Calculated properties

BaNd2S4 (Pnma) by r2SCAN with independent particles and HSE06's gap, at long wavelengths -> IPA birefringence Δn(0) in the static limit 0.025, independent-particle refractive index in the long-wavelength limit 2.39
CsRe3O6F10 (P-1) by r2SCAN with independent particles and HSE06's gap, at long wavelengths -> IPA birefringence Δn(0) in the static limit 0.178, independent-particle refractive index in the long-wavelength limit 1.71
Mg9V10O24 (P-1) by r2SCAN+U with independent particles and r2SCAN+U's gap, at long wavelengths -> IPA birefringence Δn(0) in the static limit 0.119, independent-particle refractive index in the long-wavelength limit 2.15
ordered Hf0.25Ti0.75O2 (P2/c) by r2SCAN with independent particles and HSE06's gap, at long wavelengths -> IPA birefringence Δn(0) in the static limit 0.130, independent-particle refractive index in the long-wavelength limit 2.30